rutile TiO2 with 2 Al for Ti and 1 O vacancy in 8 formula units, lowest arrangement found, (110) film clamped to the lattice of IrO2, space group Cm by DFT-PBEsol (remark: not checked against measurements; the film keeps a shear from its dopants' order) -> in-plane strain εa imposed through the basal lattice constant (tensile > 0) -1.66 %, c-parameter misfit strain imposed on the film plane (+ tensile, − compressive) 7.02 %